Simulation summary

gas-phase ligand exchange Rh(cod)Cp + Al(CH3)3 → Rh(CH3)(cod) + Al(CH3)2Cp, cod: 1,5-cyclooctadiene by ωB97M-V//ωB97X-D3(BJ) (remark: not checked against measurements) → reaction enthalpy at 298 K 154.6 kJ/mol, Gibbs energy of reaction at 100 °C and 1 bar 146.3 kJ/mol, Gibbs energy of reaction at 200 °C and 1 bar 143.7 kJ/mol, Gibbs energy of reaction at 300 °C and 1 bar 140.9 kJ/mol, Gibbs energy of reaction at 400 °C and 1 bar 138.0 kJ/mol